DFT results

* InBiO4 (P2/c): PET-OMAD-S (machine-learned potential) lowest ω_opt(Γ) (< 0 if imaginary) 98.84 cm-1
* orthorhombic Ga₅N₃PAs (Imm2): PET-OMAD-S (machine-learned potential) lowest ω_opt(Γ) (< 0 if imaginary) 71.07 cm-1
* tetragonal Pd-Al compound Pd₈Al (I4/mmm): GFN1-xTB (tight binding) lowest ω_opt(Γ) (< 0 if imaginary) 93.14 cm-1
* Na2GeClBr3 (Immm): r2SCAN meta-GGA lowest ω_opt(Γ) (< 0 if imaginary) -85.51 cm-1
* tetragonal Rb₂GaAlO₄ (rubidium gallium aluminum oxide) (I4̄): PET-MAD-S 1.6 (machine-learned potential) lowest ω_opt(Γ) (< 0 if imaginary) 58.11 cm-1
* SrScZn2Ga2 (P-3m1), on the lattice of SrYZn2Ga2: r2SCAN meta-GGA lowest ω_opt(Γ) (< 0 if imaginary) 76.20 cm-1
* monoclinic MoSSe (Cm): r2SCAN+D3(BJ) lowest ω_opt(Γ) (< 0 if imaginary) 124.2 cm-1
* monoclinic IrSbP (P2₁/c), under biaxial strain of +1.5% in the (001) plane: r2SCAN meta-GGA lowest ω_opt(Γ) (< 0 if imaginary) 99.91 cm-1